DFT results

crystal & symmetry & system & theory & electronic DOS in a window of about ±0.2 eV centered on the Fermi energy [states/eV per atom] \\
\hline
Pt$_{3}$FeMn$_{2}$ & Pmmm, no. 47 & on the lattice of Mn2FeNi3 & GGA-PBE & 1.160 \\